DFT results

Cs₂Te (space group Cmcm) | hybrid DFT (HSE06) | theoretical least direct gap 2.15 eV; vs measured: Cs2Te (Pnma): band gap = 3.3 eV
MgNi4As2 (space group P42/mnm) | DFT (r2SCAN) | volume 13 Å³/atom